DFT results

We ran harmonic transition-state theory on rev-vdW-DF2 on the reaction Cu(cyclo[CCHCHCHCH])* → Cu* + cyclo[CCHCHCHCH]* on Al-terminated θ-CuAl2(001) (remark: this method missed its lab check on barriers; the surface itself rearranges; the saddle has no imaginary mode on a rigid slab) and found that its log10 of the reverse rate coefficient in s⁻¹ per surface site at 300 °C, for unit coverages of the reacting species is 11.0. When Sb_Si–Cᵢ in Si-I (charge 0, spin 1/2, about Cs symmetry, nucleus: Sb with 4 Si at 2.57 to 2.67 Å, part of the defect, 3.29 Å from the atom with the most spin) is calculated with PBEsol on HSE06 geometries, the ¹²¹Sb NQCC is -86.8 MHz and the local spin population from Voronoi analysis is 0.036 electrons. We ran HSE on F_O–V_Ga in β-Ga₂O₃ (charge +1, spin 3/2, on the Ga site with 4 O at a mean 1.84 Å and the O site with 3 Ga at a mean 1.91 Å, about Cs symmetry, nucleus: Ga with 6 O at 1.91 to 2.06 Å, 3.42 Å from the atom with the most spin, mean of 2 alike) (remark: the ground state is unsure; the isotropic part lacks core polarization) and found that its smallest-magnitude principal value of the ⁶⁹Ga hyperfine tensor is -29.8 MHz, its middle principal value of A(⁶⁹Ga) by magnitude is -31.2 MHz and its gallium-69 hyperfine parameter along the principal axis of strongest coupling is -31.4 MHz. When O trapped at a vacancy of Sc in Al3Sc (space group Pm-3m) (O next to 3 Al) is calculated with r²SCAN, the lowest of the three local vibrational mode energies of O (host atoms fixed) is 32 meV, the O LVM energy (middle of 3 modes, fixed host) is 72 meV and the vibrational quantum hν of O in a rigid host (stiffest of three modes) is 72 meV. When the gas-phase dissociative ionization e⁻ + InH2(NHtBu) → InH(NHtBu) + H⁺ + 2 e⁻ is calculated with ωB97M-V//ωB97X-D3(BJ) (remark: not checked against measurements), the thermochemical threshold at 0 K is 16.54 eV. We ran HSE on V_O near the a-HfO₂/a-In₃GaZn₂O₈ interface (mixed Hf/In coordination (1 Hf, 3 In), 0.7 Å inside a-In₃GaZn₂O₈ from interface 2) (remark: one site in one model) and found that its net spin magnetic moment in charge state +1 is 1 μ_B, its shortest In-In distance across the vacancy in charge state +1 is 3.43 angstrom and its largest atomic Hirshfeld spin population, on In, charge state +1 is 0.42 μ_B. When the reaction Co(CO)* → Co* + CO* on Co/Si-terminated CoSi(100) is calculated with r2SCAN+rVV10//rev-vdW-DF2 (remark: the same calculation in rev-vdW-DF2 missed its lab check; the energy of spin polarization is rev-vdW-DF2's; no saddle, as the path falls straight to the products; the slab's lower magnetic state isn't used), the proposed-path barrier height above the adsorbed initial state is 0.37 eV. When the reaction Ru(CH2CHCHCH2)(PhEt)* + O* → Ru(CH2CHCHCH)(PhEt)* + OH* on Ru(10-11) (PhEt: ethylbenzene) is calculated with harmonic transition-state theory on optB88-vdW//rev-vdW-DF2 (remark: the same calculation in rev-vdW-DF2 missed its lab check on barriers), the log10 k_fwd (s⁻¹ per site, unit coverages) at 200 °C is -2.3, the log10 k_fwd (s⁻¹ per site, unit coverages) at 300 °C is 0.5, the log10 k_fwd (s⁻¹ per site, unit coverages) at 400 °C is 2.4 and the log10 of the reverse rate coefficient in s⁻¹ per surface site at 300 °C, for unit coverages of the reacting species is 4.9. When an isolated Rh adatom on free-standing 1H-phase monolayer MoS₂ with one S vacancy in the top surface, strained biaxially by +4% (tensile) (at the site where it settles coming from above, 80 atoms per repeat unit of the sheet) is calculated with r2SCAN+rVV10, the HOMO level, with the atom-side vacuum level as zero is -5.74 eV and the lowest unoccupied eigenvalue aligned to the electrostatic vacuum potential on the atom's side is -5.41 eV. When H⁻ formation from gaseous AlHF₂ by electron-induced ion-pair dissociation, leaving AlF₂⁺ is calculated with CCSD(T)//ωB97X-D3(BJ) (remark: not checked against measurements), the thermochemical threshold at 0 K is 11.58 eV. We ran LAK on r2SCAN geometries on an O atom (bonded to 3 In; to 3 In and 1 Ga without the defect; 2.86 Å from the defect) at an O vacancy (charge +2; the missing O was bonded to 2 In and 2 Zn; nearest metals In at 2.4 Å, Zn at 2.7 Å, In at 2.8 Å, Zn at 3.2 Å and In at 3.6 Å) in amorphous In-Ga-Zn oxide (In:Ga:Zn = 2:1:2) (remark: such values missed their lab check; a learned potential made the glass; includes a lasting rearrangement of the glass) and found that its ¹⁷O NMR quadrupolar coupling parameter C_Q is 3.98 MHz. When high-temperature V3O5 (space group C2/c) is calculated with rev-vdW-DF2 (remark: not checked against measurements; open d shells are described poorly without a U), the heat of formation is -2.48 eV per atom. In the lab, V3O5 (P2/c) shows a formation enthalpy of -462 kcal/mol (298 K). We ran r2SCAN on r2SCAN+rVV10 geometries on the reaction Si-N + H2S → Si-SH + H-N of one molecule with one Si-N bond in amorphous phase of Si₃N₄ (for one representative 1.81 Å Si–N bond, attacked Si coordinated by 4 N, leaving N by 3 Si, at 114° and 125° to the breaking bond) (remark: the same calculation in r2SCAN+rVV10 missed its lab check on reaction energies; a learned potential made the glass; other bonds change too) and found that its ΔrE relative to the infinitely separated molecule and glass, negative if exoergic is 4.32 eV. We ran HSE06-D3//r2SCAN+rVV10 on H₂O adsorbate on Si–H-functionalized α-cristobalite SiO₂(101) (Si–H: 4.9 nm⁻²) (non-dissociative adsorption, θ = 0.61 nm⁻²) (remark: not checked against measurements) and found that its Ead (negative values indicate attraction to the surface) is -0.23 eV. When LiNi2Sn (space group Fm-3m) (r2SCAN structure) is calculated with PBEsol + Boltzmann transport with a constant mean free path (remark: the same calculation in r2SCAN missed its lab check; the lattice has imaginary phonons at 295 K in one or more functionals), the apparent Hall density at T = 295 K based on the magnitude of the average RH is 66.9 ×10²² cm⁻³ and the μH(295 K) per nm of mean free path is 0.128 cm²/(V s). We ran r2SCAN+rVV10 on ZrCl₄ on Si₀.₅Ge₀.₅(100) where every dimer has OH on its Si atom and H on its Ge atom, these alternating sides along the row (non-dissociative adsorption, θ = 0.82 nm⁻²) (remark: one random arrangement of the alloy) and found that its E_def(surface) is 0.16 eV, its deformation energy of the adsorbate is 0.33 eV, its adsorbate-slab interaction energy, excluding deformation energies is -1.70 eV, its non-local van der Waals contribution to the adsorption energy is -0.39 eV, its ZPE change on adsorption is 0.02 eV and its highest harmonic ν̃ of the adsorbate is 397 1/cm. We ran ωB97M-V/SMD//B3LYP-D4 on TS3 of the aqueous Si(NH₂)₂(OH)-NHSiH₃ + HF reaction (Si–N cleavage, cluster model of SiN_x) (3 further explicit waters, etchant at 1 mol/L, associative path; at this point: 3 H transfers) and found that its bond order (Wiberg) of the Si–N linkage to the departing fragment is 0.76, its intrinsic atomic orbital partial charge on the central silicon atom is 1.77 e and its IAO-derived partial atomic charge on the N being displaced is -1.18 e. When Ga₉Ni₁₃ (space group C2/m, monoclinic) (relaxed using the r2SCAN functional, b the shortest axis and a the longest) is calculated with r2SCAN + Boltzmann transport with a constant mean free path (remark: not checked against measurements), the orbital MR (B ⊥ I, Bλ = 100 T nm, three-axis average) is 2.9 %, the orbital MR (B ⊥ I, Bλ = 1000 T nm, three-axis average) is 64 %, the longitudinal orbital MR (three-axis average, field × mean free path = 100 T nm) is 1.5 % and the longitudinal orbital MR (three-axis average, field × mean free path = 1000 T nm) is 25 %. When AlN (space group P6₃mc, hexagonal) (hexagonal wurtzite, uniaxial [21̄1̄0] tension superimposed on a constant hydrostatic tensile preload of 2 GPa, other stresses relaxed, stress and strain zeroed after preloading) is calculated with r²SCAN, the lowest normal-mode frequency of a small supercell at tensile strain ε = 17.5% (centre-of-mass translations omitted, negative for an unstable mode) is 5.05 THz. We ran HSE06-D3(BJ)//r2SCAN+rVV10 on the etch reaction YF3(s) + CH3OH(g) → YF2(OCH3)(g) + HF(g) of bulk YF₃ crystal (space group Pnma) (remark: only r2SCAN+rVV10 has a lab check's verdict) and found that its overall reaction energy, normalised to the number of atoms removed is 5.02 eV. When the gas-phase reaction CH3CH(CH3)OH → CH3CHOH + CH3 is calculated with r2SCAN-D4//PBE0-D3(BJ) (remark: not checked against measurements), the ΔHr(T = 298 K) is 324.3 kJ/mol. When adsorbed H₂O + adsorbed Cl → adsorbed HCl + adsorbed OH on Al-terminated RuAl(100) is calculated with r2SCAN+rVV10//rev-vdW-DF2 (remark: the same calculation in rev-vdW-DF2 missed its lab check; a lower minimum lies just before the saddle), the reaction barrier referenced to the separately adsorbed reactants is 1.04 eV. We ran HISS on Pd on Hf's site in monoclinic HfO2 (space group P21/c) (net spin 1 μB at charge +1 and 0 μB at charge 0) (remark: such values missed their lab check) and found that its FWHM at 0 K of the luminescence from electron capture by a centre of charge +1 is 0.49 eV. When the reaction SiH2Cl2* → SiH2Cl* + Cl* on Si-terminated PtSi(011) (axes b < a < c) is calculated with rev-vdW-DF2 (remark: not checked against measurements), the ΔE_rxn (species adsorbed separately) is -1.33 eV.